Simulation summary

| formula | space group | case | theory | remark | result |
|---|---|---|---|---|---|
| amorphous SiO2 with 4.1 OH per nm² | - | etch step (*O)SiF3 + CHF3(g) → *OCHF2 + SiF4(g) (CHF3 breaking the last Si-O back bond; once the site has reacted with 2 HF), at the Si that starts bonded to F at 1.56, F at 1.57, F at 1.57 and O at 1.60 Å, whose 1.60 Å bond breaks, 1.45 nm² cell | HSE06-D3(BJ)//r2SCAN+rVV10 with a ωB97M-V cluster correction | r2SCAN+rVV10 missed its lab check on barriers; one patch of a glass that a learned potential made; one site of one small amorphous model; the saddle may be that of another motion; the surface is metastable, as it has a lower form | activation barrier (from the adsorbed state) 2.13 eV; transition-state energy (relative to the separated reactants) 1.86 eV; reverse barrier (from the adsorbed products) 1.96 eV; overall barrier (largest rise from any state to a later one, desorption included) 2.13 eV |
| O-vacancy defect in an a-In-W-O film composition of In:W = 14:1 (atomic) | - | Fermi level at the conduction band edge, relative to ½O$_{2}$ | DD-PBE0 | a learned potential made the glass; not checked against measurements; single trapped electrons weren't searched, and may be lower in hybrids; some of its traps are shallow in r2SCAN, and may ionise in a larger cell; at some sites another trap is over 1 eV lower | standard deviation over sites of the formation energy (charge 0) 0.83 eV |
| polar orthorhombic (Pca21) Hf$_{0.25}$Zr$_{0.75}$O$_{2}$ with La on 12.5% of the cation sites and compensating vacancies on 3.12% of the O sites | - | at zero stress, single quasirandom Zr$_{21}$Hf$_{7}$La$_{4}$O$_{62}$ supercell without domain walls, tensor axes: 1 long axis, 3 along P (P = 0 in fluorite) | PBEsol | not checked against measurements; the polar phase is strongly distorted | piezoelectric constant d33 -0.6 pm/V; piezoelectric constant d31 0.6 pm/V; piezoelectric constant d32 -1.7 pm/V; piezoelectric constant d15 2.7 pm/V; piezoelectric constant d24 11.2 pm/V; piezoelectric constant d33,f of a clamped film (along c) -1.02 pm/V |
| near-interface O interstitial at HfO$_{2}$ on GaN(0001) | - | 3.3 Å into the GaN from interface 1, the Ga face, (0001), of GaN against HfO2, bonded to 4 Ga at charge +2, bonded to 2 Ga + 1 N at charge 0 | TASK | one site in one model; shallow levels aren't counted; includes a wider rearrangement of the stack; the defect moves or rebonds away from this site | stable charge with the Fermi level at the VBM of GaN 2 e; stable charge with the Fermi level at the CBM of GaN 0.00 e |
| Mo | Im-3m | free-standing 1.18 nm thick (111) film, 13 atomic layers, with 5.8 N atoms/nm² adsorbed in an ordered layer on the top face | r2SCAN | not checked against measurements | adsorption energy per N atom (against ½ N2, negative if bound, without zero-point energy) -1.64 eV |
| HZO (HfZrO$_{4}$) | Pc | Si–O complex (Si$_{Hf}$–O$_{i}$), polar orthorhombic phase, Hf and Zr in alternate (001) planes, charge +2, at a 4-fold site of O, C1 symmetry, atom: the defect's O with the shorter distance to its nearest O, with 1 O, 1 Si and 1 Zr as neighbours | r2SCAN | - | single-atom (Einstein) wavenumber (stiffest axis, with all other atoms held) 674 cm-1; single-atom (Einstein) wavenumber (middle axis, with all other atoms held) 587 cm-1; single-atom (Einstein) wavenumber (softest axis, with all other atoms held) 289 cm-1 |
| gaseous SnOBr2 | - | name: dibromooxotin | binary-encounter-Bethe (BEB) theory on G0W0 levels//ωB97X-D3(BJ) | not checked against measurements | electron-impact ionization rate coefficient (Maxwellian electrons, kT = 2 eV) 3.4e-16 m³/s; electron-impact ionization rate coefficient (Maxwellian electrons, kT = 3 eV) 3.1e-15 m³/s; electron-impact ionization rate coefficient (Maxwellian electrons, kT = 5 eV) 2e-14 m³/s; electron-impact ionization rate coefficient (Maxwellian electrons, kT = 10 eV) 1e-13 m³/s |
| rock-salt magnesia | - | Ga–Li complex (Ga$_{Mg}$–Li$_{Mg}$), charge 0, atom: Ga with 6 O at 1.99 to 2.08 Å, part of the defect | r2SCAN ΔSCF | such values missed their lab check, which had only other elements | core-level Ga 2p binding-energy shift (relative to Ga on Mg's site at charge +1) -0.44 eV; initial-state part of the Ga 2p shift (relative to Ga on Mg's site at charge +1) -0.44 eV; final-state (screening) part of the Ga 2p shift (relative to Ga on Mg's site at charge +1) 0.00 eV |
| individual Zn atom on a free-standing 1H-MoTe$_{2}$ monolayer in which O occupies one Te site of the upper Te plane | - | adatom arriving from the upper side, at its relaxed position | r2SCAN+rVV10 | this method missed its lab check | height above the sheet's mid-plane 3.32 Å |
| COOH adsorbed on Al/Cu-terminated η2-CuAl (001) (b < c < a axis convention) | - | - | r2SCAN+rVV10//rev-vdW-DF2 | the same calculation in rev-vdW-DF2 missed its lab check | formation energy (against H2O(g), CH4(g) and H2(g)) 0.94 eV |
| hexagonal boron nitride | - | Al–N complex (Al$_{B}$–N$_{B}$), at the measured lattice, charge -1, spin 1/2, about C1 symmetry, nucleus: N with 2 B at 1.41 Å and 1 Al at 1.80 Å, 3.4 Å from the atom with the most spin | HSE06 | this charge is never the stable one; a lower, rearranged state exists | isotropic ¹⁴N hyperfine coupling a 11.3 MHz; axial ¹⁴N hyperfine coupling b (A∥ = a + 2b) 2.58 MHz; quadrupole coupling eQVzz/h of ¹⁴N -2.57 MHz; field-gradient asymmetry η 0.14; net spin on the atom (in its Voronoi cell) 0.049 electrons; net s spin on the atom (in its PAW sphere) 0.004 electrons |
| C on Si's site near the interface of nitrided SiO2 on the polar faces of 4H-SiC | - | in a-SiO$_{2}$ at a distance of 1.9 Å from interface 2, where the 4H-SiC (000-1) C face meets nitrided SiO$_{2}$, at a position bonded to 4 O | HSE06 | one site in one model; its rebonding leaves an atom further out short of a bond; involves a charge that breaks a bond of the interface's own | net spin moment (charge state -2) 0.00 μB; length of the C atom's shortest bond, to O (charge state -2) 1.209 Å; intrinsic atomic orbital (IAO) charge of the C atom (charge state -2) 0.75 e |
| rutile TiO2 | P42/mnm | Pd on Ti's site, net spin 1 μB at charge -1 and 2 μB at charge -2 | DD-r2SCAN | depends on the cell's size; the host also self-traps holes; such values missed their lab check | emission width at 0 K (hole capture at charge -2) 0.57 eV |
| amorphous multicomponent oxide with In, Ga and Zn cations in a mole ratio of 1:2:1 | - | O atom (bonded to 1 In and 2 Ga; 3.59 Å from the defect) at an O vacancy (charge +2; the missing O was bonded to 1 In, 1 Ga and 1 Zn; nearest metals Zn at 2.4 Å, Ga at 2.8 Å, In at 2.9 Å, Ga at 3.1 Å and Ga at 3.2 Å) | r2SCAN | not checked against measurements; a learned potential made the glass; without the cell's charged background, about 0.2 eV higher per unit of positive charge; with the core hole its sign may differ | initial-state O 1s binding-energy shift (relative to its element's mean in the defect-free film) 0.30 eV; initial-state O 1s binding-energy shift (relative to the same atom without the defect) 0.02 eV |
| (-111) face of bare monoclinic ZrO$_{2}$ | - | ordered monolayer of the carboxylic acid C13H23F3O2 (R-COOH → RCOO* + H*, R = 12,12,12-trifluorododecyl, H* on a surface anion) | r2SCAN+rVV10 on rev-vdW-DF2 geometries | not checked against measurements; a small difference, which magnifies errors | reaction energy per added molecule (on going from 2.25 to 4.51 per nm², negative if favourable) -2.4 eV |
| TaN | Fm-3m | free-standing 1.14 nm thick (111) film, 9 atomic layers, both faces Ta-terminated, 300 K, current along [10-1] | PBEsol on rescaled r2SCAN geometries | not checked against measurements | ballistic conductance per width (Fermi level shifted by -0.2 eV) 12.9 G₀/nm; ballistic conductance per width (Fermi level shifted by -0.1 eV) 14.1 G₀/nm; ballistic conductance per width (Fermi level shifted by +0.1 eV) 14.3 G₀/nm; ballistic conductance per width (Fermi level shifted by +0.2 eV) 14.8 G₀/nm |
| amorphous multicomponent oxide with In, Ga and Zn cations in a mole ratio of 2:1:1 | - | In atom (bonded to 6 O; 2.50 Å from the defect) at interstitial H (charge -1; as a hydroxyl; nearest metals Ga at 2.4 Å, In at 2.5 Å, Ga at 2.7 Å, Zn at 2.7 Å and In at 2.7 Å) | LAK on r2SCAN geometries | such values missed their lab check, which had only other elements; a learned potential made the glass; metals trap two of the electrons, and in HSE06 such forms are almost never as stable as charge +1; includes a lasting rearrangement of the glass | quadrupole coupling C_Q of ¹¹⁵In -73 MHz |
| hafnon (hafnium orthosilicate) | - | Cu dopant on a Hf site, charge -2, spin 1/2, about C2v symmetry, nucleus: Hf with 8 O at 2.01 to 2.30 Å, 3.57 Å from the atom with the most spin, mean of 2 alike | HSE06 | hardly checked against measurements for such a metal; the isotropic part lacks core polarization | isotropic ¹⁷⁷Hf hyperfine coupling a -1.21 MHz; axial ¹⁷⁷Hf hyperfine coupling b (A∥ = a + 2b) 0.05 MHz |
| pristine (001) facet of m-HfO$_{2}$ | - | surface Hf atom (bonded to 5 O, and to Cl of the adsorbate; 0.9 Å below the adsorbate-free surface's top heavy atom; one of 2 alike) beside intact adsorbed SiCl4, θ = 0.95 nm⁻² | PBEsol ΔSCF on r2SCAN+rVV10 geometries | its lab check passed, but had no case like this; the surface is metastable, as it has a lower form; its calibration, in a metal, may not carry over; at best metastable, as a reacted form is lower; less sure for a transition metal in a compound | core-level Hf 4f7/2 binding energy (from the vacuum level of the adsorbate-free surface, calibrated to one measured line) 21.88 eV |
| amorphous GeS2 | - | reaction Ge-S + NH3 → Ge-NH2 + H-S of one molecule with one Ge-S bond, at one 2.14 Å bond picked for a low transition state, with the attacked Ge bonded to 3 S, and the leaving S to 2 Ge at an angle of 100° to the bond | PBE0-D3(BJ) on r2SCAN+rVV10 geometries | barely checked against measurements; a learned potential made the glass; probably about 0.2 eV too low, to judge by coupled cluster on molecules; the attacked bond doesn't fully break | transition-state energy (relative to the free gas and the empty glass) -0.28 eV; activation barrier (from the molecule's lowest state beside the bond) 1.75 eV |
| formation of Al(CH$_{3}$)$_{2}$* and H* from AlH(CH$_{3}$)$_{2}$* on the Al/Ir-terminated IrAl(110) slab with CH$_{3}$ preadsorbed at a surface density of 7.8 nm⁻² | - | A = 1.02 nm² | RPBE//rev-vdW-DF2 | an adsorbed state may be short-lived; the surface itself rearranges; the layer rearranges into a higher form than its reference, and a lower one may exist | reverse activation barrier from the separately adsorbed products 1.48 eV |
| Sn at the Ir/TiN coincidence phase boundary with (111) planes facing each other and Ti-terminated TiN | - | interfacial solute density of one atom per 1.02 nm², 16:13 surface cells in coincidence at 13.9°, TiN side strained by 0.8% and 0.8% | RPBE | not checked against measurements; an idealized interface, with no sites tried inside the TiN | segregation energy from a substitutional site in bulk Ir (negative if bound) (most stable site) -0.37 eV |
| α-quartz germanium oxide | - | N–N complex (N$_{O}$–N$_{O}$), charge -1, spin 1/2, about C1 symmetry, nucleus: Ge with 3 O at 1.74 to 1.76 Å and 1 N at 1.81 Å, 1.81 Å from the atom with the most spin | PBEsol on HSE06 geometries | this charge is never the stable one; the isotropic part lacks core polarization | isotropic ⁷³Ge hyperfine coupling a 19.3 MHz; axial ⁷³Ge hyperfine coupling b (A∥ = a + 2b) -0.54 MHz |
| the reaction CH2C(O)CHC(CH)O* + O* → CHC(O)CHC(CH)O* + OH* on Ir(100) | - | - | harmonic transition-state theory on r2SCAN+rVV10//rev-vdW-DF2 | the same calculation in rev-vdW-DF2 missed its lab check on barriers | log10 of the forward rate constant in s⁻¹ (200 °C, per site at unit coverages) 1.1; log10 of the forward rate constant in s⁻¹ (300 °C, per site at unit coverages) 3.2; log10 of the forward rate constant in s⁻¹ (400 °C, per site at unit coverages) 4.6; log10 of the backward rate constant in s⁻¹ (300 °C, per site at unit coverages) 1.6 |